DFT results

Within DFT-LDA, a (1 1 0) slab of tetragonal SrPbSe$_2$ (space group P4/mmm) (film 15.4 angstroms in thickness) is found to have a VBM depth below vacuum of 4.6 eV.
A (11$\bar{2}$0) slab of rhombohedral Ga$_3$Al$_2$PSb$_4$ (space group R3m) (film 6.4 angstroms in thickness) was studied in AM05, where its VBM depth below vacuum equals 4.7 eV.
Within MS2, a 2D sheet of hexagonal PtS$_2$ (space group P6$_3$mc) (2 layers thick) (remark: doubtful) is found to have a VBM depth below vacuum of 6.1 eV.
A (11$\bar{2}$0) slab of trigonal CsCrVCl$_6$ (space group P312) (film 9.3 angstroms in thickness) was studied in GGA-PBEsol, where its VBM depth below vacuum equals 4.7 eV.
Within HSE03, a (0 1 0) slab of monoclinic ScInGa$_2$N$_4$ (space group C2/m) (film 7.8 angstroms in thickness) is found to have a VBM depth below vacuum of 4.7 eV.
Within r²SCAN, a (11$\bar{2}$0) slab of rhombohedral Mg$_4$CdTe$_5$ (space group R3m) (film 4.6 angstroms in thickness) is found to have a VBM depth below vacuum of 6.1 eV.
Within DFT-LDA, a (0 1 0) slab of monoclinic GaAl$_4$As$_2$Sb$_3$ (space group Cm) (film 6.3 angstroms in thickness) is found to have a VBM depth below vacuum of 5.1 eV.
A (1 0 0) slab of tetragonal AgCuTl$_2$Cl$_6$ (space group I4/mmm) (film 6.9 angstroms in thickness) was studied in GGA-PBEsol, where its VBM depth below vacuum equals 6.4 eV.